First-principles data

When Im-3m Fe(110) on I-42d CdSnAs2(110) is calculated with r2SCAN+rVV10, the smallest cross-interface atomic separation is 2.33 Å and the interface dipole potential step ΔV is 0.56 eV.
We ran r2SCAN+rVV10 on TaP(101) (I41md) on top of ZnSnSb2(110) (I-42d) and found that its smallest cross-interface atomic separation is 2.55 Å and its interface dipole potential step ΔV is 0.17 eV.
We ran r2SCAN+rVV10 on TiC(100) (Fm-3m) on top of InGaZnO4(11-20) (R3m) and found that its smallest cross-interface atomic separation is 2.00 Å and its interface dipole potential step ΔV is -0.07 eV.
When Mo2N(001) (I41/amd) on top of Ba2HfS4(001) (I4/mmm) is calculated with r2SCAN+rVV10, the smallest cross-interface atomic separation is 2.57 Å and the interface dipole potential step ΔV is 1.03 eV.